First-principles data

We ran r²SCAN on an O atom (bonded to 1 In, 1 Ga and 1 Zn; to 2 In, 1 Ga and 1 Zn without the defect; 3.13 Å from the defect) at an O vacancy (charge +2; the missing O was bonded to 1 Ga and 2 Zn; nearest metals Ga at 2.0 Å, Zn at 2.1 Å, Zn at 2.7 Å, Ga at 3.1 Å and Ga at 3.1 Å) in amorphous phase of InGaZnO4 (3 K/ps quench) (remark: such values missed their lab check; a learned potential made the glass; the structure isn't a minimum in HSE06; includes a lasting rearrangement of the glass) and found that its ¹⁷O QCC (C_Q) is -4.06 MHz and its η_Q is 0.79.